Simulation summary

| formula | case | method | remark | result |
|---|---|---|---|---|
| gaseous WF6(PMe3) | name: hexafluoro(trimethylphosphine)tungsten | binary-encounter-Bethe (BEB) theory on G0W0 levels//ωB97X-D3(BJ) | not checked against measurements | peak electron-impact total ionization cross section (TICS) 23.3 Å²; electron impact energy at maximum σ_ion 94 eV |
| reaction Ir(CH2CHCHCH2)(Cp)* → Ir(CH2CHCCH2)(Cp)* + H* on Ir(211) precovered with 7.7 CO per nm² | simulation cell of 1.82 nm² in the surface plane | harmonic transition-state theory on optB88-vdW//rev-vdW-DF2 | the same calculation in rev-vdW-DF2 missed its lab check on clean surfaces' barriers; may be too fast, as any rise to the separated fragments isn't counted | 200 °C forward rate constant, log10(k/s⁻¹) 4.4; 300 °C forward rate constant, log10(k/s⁻¹) 6.0; 400 °C forward rate constant, log10(k/s⁻¹) 7.1; log10 of the reactive uptake coefficient at 300 °C, excluding site blocking by the layer 0.0 |